Computed values

Task: estimate the r2SCAN+rVV10 result for Sr$_4$ONH$_2$(01$\bar{1}$8) [R$\bar{3}$m].
Answer: workfunction 2.67 eV

Q: What does DFT-r2SCAN give for HfTi$_2$N$_3$(010) [Immm]?
A: The workfunction is 2.53 eV.

Q: What does DFT-r2SCAN give for AlB2-type YB$_2$(11$\bar{2}$2) [P6/mmm]?
A: The workfunction is 3.03 eV.

Task: estimate the r2SCAN+rVV10 result for TiOsP(10$\bar{1}$1) [P$\bar{6}$2m].
Answer: workfunction 4.04 eV

Q: What does DFT-r2SCAN give for Mn$_3$Ni$_2$Zn(101) [C2/m]?
A: The workfunction is 4.44 eV.

Task: estimate the DFT-r2SCAN result for the (001) surface of Y2CS [C2/m].
Answer: workfunction 3.29 eV

Q: What does DFT-r2SCAN give for NaZn$_9$Ga$_2$(110) [I4$_1$/amd]?
A: The workfunction is 3.86 eV.

Q: What does r2SCAN+rVV10 give for NbTe$_5$(010) [Cmcm]?
A: The workfunction is 4.24 eV.

Q: What does DFT-r2SCAN give for Ti$_5$NbC$_6$(131) [C2/m]?
A: The workfunction is 4.19 eV.

Task: estimate the DFT-r2SCAN result for the (10-12) surface of Ti2SiC [P63/mmc].
Answer: workfunction 3.33 eV

Task: estimate the DFT-r2SCAN result for ZnSc$_8$Ti$_9$N$_{18}$(100) [C2/m].
Answer: workfunction 2.50 eV

Task: estimate the r2SCAN+rVV10 result for ThPa$_2$Te$_2$(103) [I4/mmm].
Answer: workfunction 3.79 eV

Q: What does DFT-r2SCAN give for Ca$_6$Ta$_7$N$_{14}$(001) [P$\bar{1}$]?
A: The workfunction is 3.07 eV.

Q: What does DFT-r2SCAN give for LiNiGa(10$\bar{1}$0) [P$\bar{3}$m1] (non-spin-polarized)?
A: The workfunction is 2.60 eV.

Task: estimate the DFT-r2SCAN result for Nb$_3$Mo$_4$(10$\bar{1}$1) [R$\bar{3}$m].
Answer: workfunction 3.72 eV

Q: What does DFT-r2SCAN give for MnCoSi$_4$(102) [I4$_1$/acd] (non-spin-polarized)?
A: The workfunction is 4.98 eV.

Task: estimate the DFT-r2SCAN result for ScBeB(10$\bar{1}$2) [P6$_3$/mmc].
Answer: workfunction 3.76 eV

Task: estimate the DFT-r2SCAN result for the (011) surface of NiPd3Si4 [P21/m] (no spin).
Answer: workfunction 4.75 eV

Q: What does DFT-r2SCAN give for the (100) surface of Cu2GeSe3 [Pnma]?
A: The workfunction is 5.36 eV.

Q: What does DFT-r2SCAN give for the (021) surface of Zr6WRe2 [Cmcm]?
A: The workfunction is 3.27 eV.

Task: estimate the DFT-r2SCAN result for Hf$_3$CoIr$_2$Bi$_3$(010) [Imm2] (non-spin-polarized).
Answer: workfunction 4.01 eV

Task: estimate the r2SCAN+rVV10 result for CsAu$_4$(001) [Fmmm].
Answer: workfunction 1.53 eV

Task: estimate the r2SCAN+rVV10 result for Cu$_3$GeS$_4$(104) [I$\bar{4}$2m].
Answer: workfunction 5.53 eV

Task: estimate the r2SCAN+rVV10 result for Au$_3$Sn$_2$Sb(10$\bar{1}$0) [P6$_3$/mmc].
Answer: workfunction 4.52 eV